- α-alumina in R-3c, No. 167, Mg–N defect pair (Mg(Al)–N(O)), ground-state structure at each charge state q: r2SCAN (remark: the supercell may bias an open shell's anisotropy; not checked against measurements) slope of the formation energy with tensile biaxial strain in the (001) plane (charge 0) -167 meV/%, slope of the formation energy with tensile strain under uniaxial stress along [100] (charge 0, minimum over orientations) -77 meV/%, slope of the formation energy with tensile strain under uniaxial stress along [100] (charge 0, maximum over orientations) -46 meV/%
- β-gallium oxide, Ca–Cl defect pair (Ca(Ga)–Cl(O)), ground-state structure at each charge state q: HSE06 (remark: the supercell may bias an open shell's anisotropy; not checked against measurements) slope of the formation energy with tensile biaxial strain in the (001) plane (charge +2, Fermi level at the valence band top) -353 meV/%, slope of the formation energy with tensile strain under uniaxial stress along [100] (charge +2, Fermi level at the valence band top) -71 meV/%
- monoclinic zirconia, Ge–Ge defect pair (Ge(Zr)–Ge(Zr)), ground-state structure at each charge state q: DD-r²SCAN (remark: the supercell may bias an open shell's anisotropy; not checked against measurements) slope of the formation energy with tensile biaxial strain in the (001) plane (charge +1, Fermi level at the valence band top) 465 meV/%, slope of the formation energy with tensile strain under uniaxial stress along [100] (charge +1, Fermi level at the valence band top) 74 meV/%